Simulation summary

With r²SCAN+rVV10, we obtain for P63/mmc BN(0001) on C2/c CaGa4O7(20-1) an interface separation energy of 0.293 J/m^2, a shortest nearest-neighbour distance across the interface of 2.38 Å and a dipole potential step across the interface of -0.992 eV.
Calculations on the BaZrxTi1−xO3 (x = 0.5)/PbHfO3 heterojunction grown on BaZrO3(001) with a dielectric-dependent hybrid + spin-orbit coupling yield a ΔE_v (BaZr0.5Ti0.5O3 relative to PbHfO3) of -0.603 eV, a calculated band gap E_g of BaZr0.5Ti0.5O3 of 3.89 eV and a calculated band gap E_g of PbHfO3 of 2.97 eV.
Calculations on a rhombohedral InSe(0001)/trigonal SrMg2Sb2(0001) junction with r²SCAN+rVV10 yield an interface separation energy of 0.311 J/m^2, a shortest nearest-neighbour distance across the interface of 3.06 Å and a dipole potential step across the interface of 0.261 eV.
Calculations on a rock-salt PaAs(100)/zinc-blende BeTe(100) junction with r²SCAN+rVV10 yield a shortest nearest-neighbour distance across the interface of 2.53 Å and a dipole potential step across the interface of -1.60 eV.
Calculations on α-Mg3Sb2(10-11) covered by stannite Cu2CdSnTe4(001) with r²SCAN+rVV10 with HSE06 band edges yield a ΔE_v (Cu2CdSnTe4 relative to Mg3Sb2) of -0.379 eV and a ΔE_c (Cu2CdSnTe4 relative to Mg3Sb2) of -0.384 eV.
Calculations on a hexagonal TaB2(10-11)/hexagonal NiAs(10-10) junction with r²SCAN+rVV10 yield an interface separation energy of 1.94 J/m^2, a shortest nearest-neighbour distance across the interface of 2.04 Å and a contact potential difference Φ(TaB2) − Φ(NiAs) of -0.568 eV.
With r²SCAN+rVV10, we obtain for an orthorhombic InBr(010)/cubic InP(110) junction an interface separation energy of 0.426 J/m^2, a shortest nearest-neighbour distance across the interface of 2.62 Å and a dipole potential step across the interface of -0.709 eV.
With r²SCAN+rVV10 with HSE06 band edges, we obtain for a film of orthorhombic Ru4Si3(010) on monoclinic TiS3(001) (remark: this method failed a lab check: a barrier's change between two metals on one substrate) an electron injection barrier of 0.108 eV and a hole injection barrier of 0.978 eV.
With a dielectric-dependent hybrid + spin-orbit coupling, we obtain for BaZrO3/BaSn0.25Ti0.75O3 on LaInO3(001) (remark: this method failed a lab check: barrier for electrons) a ΔE_c (BaSn0.25Ti0.75O3 relative to BaZrO3) of -1.34 eV.
Calculations on a tetragonal Hf3Te2(001)/cubic LaH2(110) junction with r²SCAN+rVV10 yield an interface separation energy of 0.890 J/m^2, a shortest nearest-neighbour distance across the interface of 3.13 Å and a contact potential difference Φ(Hf3Te2) − Φ(LaH2) of 2.35 eV.
With r²SCAN+rVV10, we obtain for an α-SnWO4(010)/orthorhombic Tl2BeF4(100) junction an interface separation energy of 0.541 J/m^2, a shortest nearest-neighbour distance across the interface of 2.18 Å and a dipole potential step across the interface of -0.106 eV.
With a dielectric-dependent hybrid + spin-orbit coupling, we obtain for Y0.5Bi0.5ScO3/Sr0.5Pb0.5Sn0.5Ti0.5O3 on K0.5Ag0.5NbO3(001) (remark: this method failed a lab check: barrier for electrons) a ΔE_c (Sr0.5Pb0.5Sn0.5Ti0.5O3 relative to Y0.5Bi0.5ScO3) of -0.868 eV.
With HSE06 with r²SCAN's spin-orbit shift, we obtain for a WSe2/BiI3 heterobilayer a calculated band gap E_g of BiI3 of 2.16 eV and a calculated band gap E_g of WSe2 of 1.72 eV.
With r2SCAN, we obtain for a (001)-oriented surface of Nb2Mo intermetallic in I4/mmm a work function Φ of 3.77 eV.
Calculations on a film of fcc Cu(111) on orthorhombic Ca3GeO(121) with r²SCAN+rVV10 with HSE06 band edges (remark: this method failed a lab check: a barrier's change between two metals on one substrate) yield an electron injection barrier of 0.980 eV and a hole injection barrier of -0.370 eV.
Calculations on P-3m1 ZrS2(0001) on Fm-3m GeTe(111) with r²SCAN+rVV10 with HSE06 band edges yield a ΔE_v (ZrS2 relative to GeTe) of -1.61 eV and a ΔE_c (ZrS2 relative to GeTe) of -0.221 eV.